DFT results

With GGA-PBEsol, we obtain for adsorbed atomic Br on the (0001) surface of Ru [P63/mmc] (unreconstructed, with the B step (close-packed, with a triangular microfacet), on the vicinal (01-19) surface with terraces 10.5 Å wide on average, between A and B steps in turn, one Br per 8.1 Å of step, with Br at the step, bonded to 1 Ru of the step's edge and 1 Ru of the terrace) (remark: not checked against measurements; on a coarse k-mesh; may be a saddle) a site energy referenced to the most favourable position at the step of 0.58 eV.